Within G0W0@ωB97X-D3(BJ)//ωB97X-D3(BJ), gaseous MgCp(SiH3) (name: (cyclopentadienyl)(silyl)magnesium) (remark: not checked against measurements) is found to have an IE of occupied level 8, numbered from the top with degenerate levels merged of 17.7 eV, an IE of occupied level 9, numbered from the top with degenerate levels merged of 18.2 eV, an IE of occupied level 10, numbered from the top with degenerate levels merged of 22.7 eV and an IE of occupied level 11, numbered from the top with degenerate levels merged of 27.2 eV. Within G0W0@ωB97X-D3(BJ)//ωB97X-D3(BJ), gaseous SnCl4(PH3) (name: tetrachloro(phosphine)tin) (remark: not checked against measurements) is found to have an IE of occupied level 8, numbered from the top with degenerate levels merged of 17.1 eV, an IE of occupied level 9, numbered from the top with degenerate levels merged of 22.5 eV, an IE of occupied level 10, numbered from the top with degenerate levels merged of 24.4 eV, an IE of occupied level 11, numbered from the top with degenerate levels merged of 25.0 eV and an IE of occupied level 12, numbered from the top with degenerate levels merged of 25.7 eV. Within G0W0@ωB97X-D3(BJ)//ωB97X-D3(BJ), gaseous AlMe2(OtBu) (name: (tert-butoxo)dimethylaluminium) (remark: not checked against measurements) is found to have an IE of occupied level 8, numbered from the top with degenerate levels merged of 14.1 eV, an IE of occupied level 9, numbered from the top with degenerate levels merged of 14.1 eV, an IE of occupied level 10, numbered from the top with degenerate levels merged of 15.4 eV, an IE of occupied level 11, numbered from the top with degenerate levels merged of 16.0 eV, an IE of occupied level 12, numbered from the top with degenerate levels merged of 18.5 eV and an IE of occupied level 13, numbered from the top with degenerate levels merged of 21.8 eV. gaseous InCl2(OtBu) (name: (tert-butoxo)dichloroindium) was studied in G0W0@ωB97X-D3(BJ)//ωB97X-D3(BJ) (remark: not checked against measurements), where its IE of occupied level 8, numbered from the top with degenerate levels merged equals 13.5 eV, its IE of occupied level 9, numbered from the top with degenerate levels merged equals 14.3 eV, its IE of occupied level 10, numbered from the top with degenerate levels merged equals 14.8 eV, its IE of occupied level 11, numbered from the top with degenerate levels merged equals 15.8 eV, its IE of occupied level 12, numbered from the top with degenerate levels merged equals 16.2 eV and its IE of occupied level 13, numbered from the top with degenerate levels merged equals 18.6 eV.